DFT results

[DFT-LDA] ZrP2 [Pnma], -1% uniaxial strain along [010] (remark: doubtful: the average over energy may be far from the value at the Fermi level itself, and can even change the other way): density of states within about 0.4 eV of the Fermi level = 0.179 states/eV per atom